Q: What does HSE06 give for Au₂BaS₃SeSi (P1)?
A: The calculated energy band gap is 1.6 eV.

Task: estimate the r2SCAN+rVV10 result for Cl₂La₃S₅Sb (Cc).
Answer: calculated energy band gap 2.7 eV

Q: What does HSE06 give for As₂Cs₂O₇Sr (C2/c)?
A: The calculated energy band gap is 5.8 eV.

Task: estimate the HSE06 result for EuSc₂Te₄ (P2/m).
Answer: calculated energy band gap 0.5 eV

Q: What does HSE06 give for Sr(SH)Br (P63mc)?
A: The calculated energy band gap is 4.9 eV.

Task: estimate the r2SCAN result for AuF₄Li (C2/c).
Answer: calculated energy band gap 2.7 eV

Task: estimate the HSE06 result for BrF₃Hg₂ (C2/m).
Answer: calculated energy band gap 2.4 eV

Q: What does r2SCAN+rVV10 give for Cl₆CuSr₂ (P2₁/c)?
A: The calculated energy band gap is 1.0 eV.

Task: estimate the r2SCAN+rVV10 result for RbNaThBr6 (P-31c).
Answer: calculated energy band gap 4.6 eV

Task: estimate the r2SCAN+U result for F₆FrNiTl (Imma).
Answer: calculated energy band gap 2.2 eV

Task: estimate the r2SCAN result for BaH₃NaPd (P6₃/mmc).
Answer: calculated energy band gap 1.8 eV

Task: estimate the r2SCAN+U result for H₂Mn₃O₆ (C2/m).
Answer: calculated energy band gap 1.3 eV